Computed values

formula  space group  system  method  remark  result  measured
ordered TaNiAl0.5In0.5  #115  -  DFT (r2SCAN)  doubtful  hole eff. mass (directional harmonic avg.) 0.166 m_0  -
MnGa2Al6  P-62m  P-62m order with 67% unlike pairs  DFT (r2SCAN)  not the ground state; doubtful  average volume per atom 15.0 Å³/atom  -
Nb6Fe7  R-3m  at 8 GPa  DFT (r2SCAN)  -  average DOS within approximately ±0.4 eV of the Fermi level 0.912 states/eV per atom; spin polarisation of the electronic states near the Fermi level 2.79 %; maximum spin magnetic moment on a single atom 2.199 μB  -
C14H10Sb4  P-1  -  r2SCAN+D3(BJ)  doubtful: the k-mesh, or the interpolation on it, may be too coarse  average volume per atom 12.7 Å³/atom  -
ordered In2S0.5Se2.5  #12  -  DFT (r2SCAN)  -  average volume per atom 25.7 Å³/atom  -
SrLi6F8  #148  -  DFT (PBEsol)  doubtful  hole eff. mass (directional harmonic avg.) 3.997 m_0  -
InSiO3  #162  -  hybrid DFT (HSE06)  -  m_e* 0.35 m_0  -
ZrV2S  #63  -  DFT (r2SCAN)  -  density 6.337 g/cm3; mean distance to the closest neighbouring atom 2.434 angstrom; length of lattice vector a 3.331 angstrom; lattice parameter b 9.575 angstrom; c 7.398 angstrom; average nearest-neighbor distance at the 3-coordinate V site 2.381 angstrom  -
double perovskite BYNO  -  -  DFT (r2SCAN)  -  length of lattice vector a 8.459 angstrom; density 6.063 g/cm3; mean distance to the closest neighbouring atom 2.219 angstrom; minimum first-shell distance around Y 2.234 angstrom; largest Y–ligand distance in the first coordination shell 2.234 angstrom  a = 8.436 Å, density = 6.11 g/cm³
ε-tellurium tetraiodide  -  ε_biax = -1.2% in the (001) plane  HSE06+D3  doubtful: the step to a band edge, which was taken from another method's bands, may not hold here  theoretical VBM–CBM gap 2.45 eV  -
CuSc4AlTe8  #111  -  PET-OMat-S (machine-learned potential)  -  wavenumber of the lowest-lying optical phonon at the Brillouin zone centre (negative if imaginary) 12.94 cm^-1  -
NbPt3  Pmmn  +0.5% biaxial strain in the (100) plane  WC  -  theoretical VBM–CBM gap 0.00 eV  -
WMnFeGa  #215  -  DFT (PBEsol)  -  average volume per atom 12.3 Å³/atom  -
NbW2Mo4  C2/m  at 12 GPa  r2SCAN+rVV10  -  theoretical VBM–CBM gap 0.00 eV  -
Cs2RbCrF6  #225  -  LDA+U  -  theoretical VBM–CBM gap 4.08 eV  -
Sc3NiGa3Ge2  #189  -  WC  -  average DOS within approximately ±0.2 eV of the Fermi level 0.527 states/eV per atom  -
MnPdSb4  P2/m  spins up-up-down-down  DFT (PBEsol)  -  length of lattice vector a 5.807 angstrom; lattice parameter b 3.347 angstrom; c 6.622 angstrom; density 8.366 g/cm3; mean distance to the closest neighbouring atom 2.580 angstrom  -
NbCdI4  #12  -  r2SCAN+D3(BJ)  -  length of lattice vector a 14.94 angstrom; lattice parameter b 3.890 angstrom; c 7.770 angstrom; density 5.862 g/cm3; mean distance to the closest neighbouring atom 2.857 angstrom; lattice angle β of the conventional cell 116.6 °  -
TiCr2NbO8  C222  at 3 GPa  DFT (PBEsol)  -  average DOS within approximately ±0.4 eV of the Fermi level 0.302 states/eV per atom; spin polarisation of the electronic states near the Fermi level 98.06 %; maximum spin magnetic moment on a single atom 2.343 μB  -
Pd3Cd  #221  -  DFT (r2SCAN)  -  average DOS within approximately ±0.2 eV of the Fermi level 0.978 states/eV per atom; Fermi velocity averaged over the Fermi surface 3.782 10⁵ m/s; Voigt–Reuss–Hill shear modulus 36.75 GPa; Hill Young's modulus E_H 102.1 GPa; elastic constant C11 175.7 GPa; elastic constant C12 142.9 GPa  -
Sr3Cd4Si2  #12  -  SG4  doubtful: it includes the strain energy of another functional's geometry  formation energy from the elements -0.32 eV per atom  -
ordered In0.5Al0.5Se  #122  -  DFT (PBEsol)  -  static relative permittivity 27.3  -
TiTaNiCu2  #129  ε_biax = -2.4% in the (110) plane  EAM (force field)  doubtful: it relaxed to a cell whose proportions differ from the given one's by over 8%  strain energy 13.15 meV per atom; average in-plane stress (σ_xx + σ_yy)/2 (tensile > 0) -6.573 GPa  -
ZrRuMnAl  #216  -  MACE-MPA-0 (machine-learned potential)  -  isotropic aggregate V_P 5.899 km/s; transverse wave speed c_T in a polycrystalline solid 3.342 km/s; θ_D from elastic constants 442.6 K  -
ordered Ga0.75Al0.25Se0.625S0.375  #156  biaxially strained by +3% in the (0001) plane, cell otherwise fixed  rev-vdW-DF2  -  m_e* 0.13 m_0  -
Mg4CdZnS6  #10  2 GPa  hybrid DFT (HSE06)  -  theoretical lowest direct band-gap energy E_dir 2.801 eV; hole eff. mass (directional harmonic avg.) 0.750 m_0  -
Os2PO5  #141  uniaxial [001] strain of -1%  DFT (r2SCAN)  -  length of lattice vector a 5.441 angstrom; c 12.64 angstrom; density 8.723 g/cm3; mean distance to the closest neighbouring atom 1.738 angstrom; minimum first-shell distance around P 1.531 angstrom; largest P–ligand distance in the first coordination shell 1.531 angstrom  -
TaRhNiZn  I-4m2  on the lattice of TaRhPtZn  DFT (r2SCAN)  -  theoretical VBM–CBM gap 0.00 eV  -
Pd2AgCu2In  #187  12 GPa  DFT (LDA)  -  average DOS within approximately ±0.2 eV of the Fermi level 0.342 states/eV per atom  -
Ca2TaO3  Immm  at 4 GPa  mBEEF  -  average volume per atom 12.1 Å³/atom  -
C9H7As3  #2  -  rev-vdW-DF2  -  theoretical lowest direct band-gap energy E_dir 0.871 eV  -
Mn2GeBr6  #162  P-31m configuration, 33% heteroatomic pairs  DFT (LDA)  doubtful: it includes the strain energy of another functional's geometry  energy relative to the P-31m ordering with 67% unlike pairs 5.042 meV per atom  -